Computed values

hydroxylated m-ZrO2(-111) with 4.5 bridging OH/nm², reaction O-H* + HfCp2Me2 → O-Hf(C5H5)Me2* + CpH (HfCp2Me2 = bis(cyclopentadienyl)dimethylhafnium), 1.33 nm² slab cell, gas phase at 10 Pa / transition-state theory on r2SCAN+rVV10 (remark: this method missed its lab check on sticking probabilities; a lower path may exist; includes a rearrangement of the surface; with estimated vibrations) / log10 of the attempt frequency for reaction from the adsorbed state in s⁻¹ at 250 °C: 12.0 / decadic logarithm of the rate coefficient in s⁻¹ for reaction out of the adsorbed state at 250 °C: 5.6
clean ruthenium (0001) surface, reaction Hf(NEtMe)4 → Hf(NEtMe)3* + NEtMe* (Hf(NEtMe)4 = tetrakis(ethylmethylamido)hafnium), 1.01 nm² slab cell, gas phase at 10 Pa / transition-state theory on r2SCAN+rVV10 (remark: this method missed its lab check on sticking probabilities; crowded by its periodic images; with estimated vibrations) / log10 of the attempt frequency for reaction from the adsorbed state in s⁻¹ at 250 °C: 13.1 / decadic logarithm of the rate coefficient in s⁻¹ for reaction out of the adsorbed state at 250 °C: 6.2
bare W(110), reaction MoOF4 → MoF4* + O* at a full inhibitor layer of acetylacetone (enol) (bound by Hacac → C5H7O2* + ½ H2; 2.7 per nm²), 1.48 nm² cell, gas at 10 Pa / transition-state theory on r2SCAN+rVV10 (remark: not checked against measurements; from a constrained structure, not a true saddle; the adsorbed precursor is ionized, so this holds only at about one per cell; with estimated vibrations) / log10 of the attempt frequency for reaction from the adsorbed state in s⁻¹ at 400 °C: 10.7 / decadic logarithm of the rate coefficient in s⁻¹ for reaction out of the adsorbed state at 400 °C: 0.9
bare Pt(111), reaction BuSH → C4H9S* + H* (by C-H scission; BuSH = butanethiol), 1.07 nm² cell, gas at 10 Pa / transition-state theory on r2SCAN+rVV10 (remark: this method missed its lab check on sticking probabilities; its electronic state is in doubt; with estimated vibrations) / log10 of the attempt frequency for reaction from the adsorbed state in s⁻¹ at 250 °C: 12.7 / decadic logarithm of the rate coefficient in s⁻¹ for reaction out of the adsorbed state at 250 °C: 5.1
bare Cu(111), reaction Ru(tmm)(CO)3 → Ru(tmm)(CO)2* + CO* (Ru(tmm)(CO)3 = tricarbonyl(trimethylenemethane)ruthenium) at a full inhibitor layer of benzotriazole (bound by benzotriazole → C6H4N3* + ½ H2; 4.7 per nm²), less one molecule per cell,, 1.48 nm² cell, gas at 10 Pa / transition-state theory on r2SCAN+rVV10 (remark: not checked against measurements; the inhibitors move aside, over an unknown barrier; with estimated vibrations) / log10 of the attempt frequency for reaction from the adsorbed state in s⁻¹ at 250 °C: 13.0 / decadic logarithm of the rate coefficient in s⁻¹ for reaction out of the adsorbed state at 250 °C: -3.4
clean molybdenum (110) surface, reaction Mo(PhEt)2 → Mo(PhEt)* + PhEt* (Mo(PhEt)2 = bis(ethylbenzene)molybdenum) at a full inhibitor layer of bis(dimethylamino)dimethylsilane (bound by SiMe2(NMe2)2 → SiC6H17N2* + ½ H2; 2.0 per nm²), 1.54 nm² slab cell, gas phase at 10 Pa / transition-state theory on r2SCAN+rVV10 (remark: not checked against measurements; a higher saddle may lie on the way; from a constrained structure, not a true saddle; the inhibitors move aside, over an unknown barrier; with estimated vibrations) / log10 of the attempt frequency for reaction from the adsorbed state in s⁻¹ at 250 °C: 13.7 / decadic logarithm of the rate coefficient in s⁻¹ for reaction out of the adsorbed state at 250 °C: -21.2
amorphous Si3N4 with 4.3 NH2 and 4.3 NH per nm², reaction AcOH → OAc* + H* (by O-H scission, opening one of the surface's Si-N bonds; AcOH = acetic acid), 1.16 nm² cell, gas at 10 Pa / transition-state theory on r2SCAN+rVV10 (remark: this method missed its lab check on sticking probabilities; its edge-sharing tetrahedra may be unusually reactive; one patch of a glass that a learned potential made; the slab has a lower form; with estimated vibrations) / log10 of the attempt frequency for reaction from the adsorbed state in s⁻¹ at 250 °C: 13.3 / decadic logarithm of the rate coefficient in s⁻¹ for reaction out of the adsorbed state at 250 °C: 8.4
a-SiO2 slab with 4.1 surface OH per nm², reaction [C2H3O2]* + HfI4 → I* + [C2H3O2]HfI3 at a full inhibitor layer of acetic acid (bound by AcOH + OH* → C2H3O2* + H2O; 3.4 per nm²), 1.45 nm² slab cell, gas phase at 10 Pa / transition-state theory on r2SCAN+rVV10 (remark: not checked against measurements; one patch of a glass that a learned potential made; the slab has a lower form; with estimated vibrations) / log10 of the attempt frequency for reaction from the adsorbed state in s⁻¹ at 250 °C: 13.1 / decadic logarithm of the rate coefficient in s⁻¹ for reaction out of the adsorbed state at 250 °C: -6.6
amorphous Al2O3 with 7.2 OH per nm², reaction O-[C4H12NSi]* + MoOCl4 → O-MoOCl3* + [C4H12NSi]Cl at a full inhibitor layer of bis(dimethylamino)dimethylsilane (bound by SiMe2(NMe2)2 + H* → SiC4H12N* + C2H7N; 1.8 per nm²), less one molecule per cell,, 1.11 nm² cell, gas at 10 Pa / transition-state theory on r2SCAN+rVV10 (remark: not checked against measurements; an unconfirmed saddle; one patch of a glass that a learned potential made; other bonds change too; the slab has a lower form; with estimated vibrations) / log10 of the attempt frequency for reaction from the adsorbed state in s⁻¹ at 400 °C: 12.6 / decadic logarithm of the rate coefficient in s⁻¹ for reaction out of the adsorbed state at 400 °C: 8.5
amorphous TiO2 with 4.1 OH per nm², carrying the product of Mo(CO)6 → Mo(CO)5* + CO, reaction Mo(CO)5* + H2 → Mo(CO)4(H2)* + CO, 1.46 nm² cell, gas at 10 Pa / transition-state theory on r2SCAN+rVV10 (remark: not checked against measurements; one patch of a glass that a learned potential made; the ligand could probably leave far faster unaided) / log10 of the attempt frequency for reaction from the adsorbed state in s⁻¹ at 250 °C: 14.1 / decadic logarithm of the rate coefficient in s⁻¹ for reaction out of the adsorbed state at 250 °C: 2.8
Cu2O(100) with 5.6 bridging OH per 100 Å² (model for the native oxide on copper), reaction [C4H9S]* + MoCl5 → Cl* + [C4H9S]MoCl4 at a full inhibitor layer of butanethiol (bound by BuSH + OH* → C4H9S* + H2O; 5.6 per nm²), less one molecule per cell,, 1.43 nm² slab cell, gas phase at 10 Pa / transition-state theory on r2SCAN+rVV10 (remark: not checked against measurements; from a constrained structure, not a true saddle; the products lie above the transition state; with estimated vibrations) / log10 of the attempt frequency for reaction from the adsorbed state in s⁻¹ at 400 °C: 13.2 / decadic logarithm of the rate coefficient in s⁻¹ for reaction out of the adsorbed state at 400 °C: 4.0
H-terminated Si(100)-(2×1), one H per surface dimer atom, reaction PCl3 → PCl2* + Cl* (opening one of the surface's Si-Si bonds), 1.18 nm² slab cell, gas phase at 10 Pa / transition-state theory on r2SCAN+rVV10 (remark: this method missed its lab check on sticking probabilities; with estimated vibrations) / log10 of the attempt frequency for reaction from the adsorbed state in s⁻¹ at 250 °C: 11.7 / decadic logarithm of the rate coefficient in s⁻¹ for reaction out of the adsorbed state at 250 °C: -2.5
amorphous Ta2O5 with 4.7 OH per nm², reaction Ru(PhEt)(Et-chd) → Ru(PhEt)* + Et-chd (Ru(PhEt)(Et-chd) = (1-ethyl-1,4-cyclohexadiene)(ethylbenzene)ruthenium), 1.27 nm² cell, gas at 10 Pa / transition-state theory on r2SCAN+rVV10 (remark: this method missed its lab check on sticking probabilities; a lower path may exist; a structure isn't fully relaxed; one patch of a glass that a learned potential made; the saddle may be that of another motion; the slab has a lower form; with estimated vibrations) / log10 of the attempt frequency for reaction from the adsorbed state in s⁻¹ at 250 °C: 11.7 / decadic logarithm of the rate coefficient in s⁻¹ for reaction out of the adsorbed state at 250 °C: -14.2
bare TiN(100) surface, reaction [C2H6N]* + Ru(C6H6)(chd) → [C2H6N]Ru(C6H6)* + chd (Ru(C6H6)(chd) = (benzene)(1,3-cyclohexadiene)ruthenium) at a full inhibitor layer of bis(dimethylamino)dimethylsilane (bound by SiMe2(NMe2)2 → SiC4H12N* + C2H6N*; 1.1 per nm²), 1.78 nm² slab cell, gas phase at 10 Pa / transition-state theory on r2SCAN+rVV10 (remark: not checked against measurements; from a constrained structure, not a true saddle; its electronic state is in doubt; the true top may be higher; with estimated vibrations) / log10 of the attempt frequency for reaction from the adsorbed state in s⁻¹ at 250 °C: 13.0 / decadic logarithm of the rate coefficient in s⁻¹ for reaction out of the adsorbed state at 250 °C: -12.6
amorphous WO3 with 4.1 × 10¹⁴ OH/cm² (model of W native oxide), reaction HfCp(OMe)3 → Hf(C5H5)(OMe)2* + OMe* (HfCp(OMe)3 = (cyclopentadienyl)trimethoxohafnium), 1.46 nm² slab cell, gas phase at 10 Pa / transition-state theory on r2SCAN+rVV10 (remark: this method missed its lab check on sticking probabilities; a lower path may exist; a structure isn't fully relaxed; one patch of a glass that a learned potential made; other bonds change too; the adsorbed molecule has a nearly broken bond; with estimated vibrations) / log10 of the attempt frequency for reaction from the adsorbed state in s⁻¹ at 250 °C: 13.1 / decadic logarithm of the rate coefficient in s⁻¹ for reaction out of the adsorbed state at 250 °C: 8.4
amorphous HfO2 with 6.7 OH per nm², reaction O-[C6H11]* + MoO2Cl2 → O-MoOCl2(O[C6H11])* at a full inhibitor layer of 3-hexyne (bound by hexyne + H* → C6H11*; 2.5 per nm²), 1.19 nm² cell, gas at 10 Pa / transition-state theory on r2SCAN+rVV10 (remark: not checked against measurements; from a constrained structure, not a true saddle; one patch of a glass that a learned potential made; with estimated vibrations) / log10 of the attempt frequency for reaction from the adsorbed state in s⁻¹ at 400 °C: 11.8 / decadic logarithm of the rate coefficient in s⁻¹ for reaction out of the adsorbed state at 400 °C: 2.4
bare cubic TaN(100), distorted, reaction H2 → H* + H* (with one H going to the surface's N), 1.54 nm² slab cell, gas phase at 10 Pa / transition-state theory on r2SCAN+rVV10 (remark: this method missed its lab check on barriers; a structure isn't fully relaxed; the ideal slab's distortion is peculiar to this cell; with estimated vibrations) / log10 of the attempt frequency for reaction from the adsorbed state in s⁻¹ at 250 °C: 12.2 / decadic logarithm of the rate coefficient in s⁻¹ for reaction out of the adsorbed state at 250 °C: 7.4
native cobalt oxide, modelled as wurtzite CoO(0001) with 5.7 bridging OH/nm², reaction [C2H3O2]* + MoCl5 → Cl* + [C2H3O2]MoCl4* at a full inhibitor layer of acetic acid (bound by AcOH + OH* → C2H3O2* + H2O; 5.7 per nm²), less one molecule per cell,, 1.40 nm² slab cell, gas phase at 10 Pa / transition-state theory on r2SCAN+rVV10 (remark: not checked against measurements; from a constrained structure, not a true saddle; its electronic state is in doubt; with estimated vibrations) / log10 of the attempt frequency for reaction from the adsorbed state in s⁻¹ at 400 °C: 13.2 / decadic logarithm of the rate coefficient in s⁻¹ for reaction out of the adsorbed state at 400 °C: 9.6